## β-Si3N4(0001) with 6.0 OH and 6.0 NH per nm², band of the bend of NH bonded to two Si (the higher in wavenumber of 2 such; 2 modes per cell) at the reacting site before the step O-H* + HfCl4 → O-HfCl3* + HCl, 1.5 nm² cell
GGA-PBEsol results
remark: not checked against measurements; rough, from few k-points
infrared intensity per cell, sum of the two in-plane polarizations: 420 km/mol

## (101)-oriented alpha-cristobalite SiO2 with 4.9 Q3 Si-OH surface sites per nm², band of the bend of OH bonded to Si (the highest in wavenumber of 3 such; 2 modes per cell) at the reacting site after the step Ge-O-H* + HfCl4 → Ge-O-HfCl3* + HCl (earlier: GeCl4 binds at O-H and loses Cl as HCl, then H2O replaces the grafted group's Cl with OH, releasing HCl (three times)), cell area 1.6 nm²
r2SCAN+rVV10 results
remark: not checked against measurements; the product may have lower forms
integrated IR absorption intensity per cell, polarised along the surface normal: 47 km/mol

## hydroxylated m-HfO2(-111) surface (OH coverage: 2.3 nm⁻² terminal, 2.3 nm⁻² bridging), band of the antisymmetric C-H stretch of CH2 bonded to C and Si (mixed with the antisymmetric C-H stretch of CH2 bonded to two C; one mode per cell) at the reacting site after the step O-H* + Si(nPr)Cl3 → O-Si(nPr)Cl2* + HCl, cell area 1.3 nm²
r2SCAN+rVV10 results
remark: not checked against measurements; the product may have lower forms
integrated IR absorption intensity per cell, polarised along the surface normal: 0.3 km/mol

## otherwise H-terminated Si(111), band of the scissor of BH2 bonded to Si (one mode per cell) at the reacting site after the step BH3(g) → BH2* + H* (at two neighbouring top atoms (bare Si and bare Si)), cell area 1.2 nm²
rev-vdW-DF2 results
remark: not checked against measurements; the product may have lower forms
integrated IR absorption intensity per cell, polarised along the surface normal: 9.2 km/mol